crystal  space group  case  theory  remark  substitution energy [eV]
HfTaS2Se2  P3m1  Cl substitutional on S (next to 3 Hf), 1 in 8  r2SCAN+D3(BJ)  -  0.1
NiAg7  Fm-3m  Cu substituting for Ag (next to 12 Ag), 1 in 28  r2SCAN+rVV10  -  0.3
ZnY$_6$Te$_3$S$_2$  C2/m  I atom occupying a Te lattice site (I$_\text{Te}$) (site 1 of 2), site fraction 1/9  hybrid DFT (HSE06)  -  1.2
Cs2TaClBr5  I4mm  I substitutional on Cl, 1 in 4  r2SCAN+D3(BJ)-ATM  -  1.0
Cs$_4$HCl$_2$Br  P2/m  Rb atom occupying a Cs lattice site (Rb$_\text{Cs}$) (next to 2 Br, 3 Cl and 1 H), site fraction 1/16  r2SCAN+SOC  doubtful: it includes the strain energy of another functional's geometry  0.1
magnesium platinum arsenide (MgPt$_5$As)  P4/mmm  Cd atom occupying a Mg lattice site (Cd$_\text{Mg}$), site fraction 1/4  DFT-PBEsol  -  1.8
Ti-Fe-Ir-Ga compound TiFeIrGa  F$\bar{4}$3m  Ru atom occupying an Ir lattice site (Ru$_\text{Ir}$), site fraction 1/8  hybrid DFT (HSE06)  doubtful: it includes the strain energy of another functional's geometry  1.0
barium tungsten oxide (Ba$_2$WO$_5$)  Pnma  Au atom occupying a W lattice site (Au$_\text{W}$), site fraction 1/4  hybrid DFT (HSE06)  doubtful: it includes the strain energy of another functional's geometry  12.5
AlGa$_3$P$_3$Sb  P3m1  Ni atom occupying an Al lattice site (Ni$_\text{Al}$) (next to 3 P and 1 Sb), site fraction 1/6  DFT-PBEsol  doubtful  1.3
tantalum molybdenum nitride (TaMoN)  P4/nmm  Fe atom occupying a Mo lattice site (Fe$_\text{Mo}$), site fraction 1/8  DFT-PBEsol  -  0.6
Sc2Si3  Fdd2  Ta substituting for Sc, 1 in 12  DFT (r2SCAN)  -  1.2
scandium indium gallium nitride (ScIn$_4$GaN$_6$)  P3  Al atom occupying an In lattice site (Al$_\text{In}$) (site 1 of 2), site fraction 1/12  PET-OMat-S (machine-learned potential)  -  -2.8
diamond cubic Sn  -  substitutional Ni dopant (Ni$_\text{Sn}$), site fraction 1/32  DFT (r2SCAN)  doubtful  1.6
Ga$_3$In$_3$N$_2$As$_4$  Cm  P atom occupying a N lattice site (P$_\text{N}$), site fraction 1/6  SevenNet-0 (machine-learned potential)  -  -0.8
antifluorite Mg$_2$Ge  -  P atom occupying a Mg lattice site (P$_\text{Mg}$), site fraction 1/16  GAM  doubtful  1.0
yttrium boride (YB$_6$)  Pm$\bar{3}$m  C atom occupying a B lattice site (C$_\text{B}$), site fraction 1/24  hybrid DFT (HSE06)  -  1.5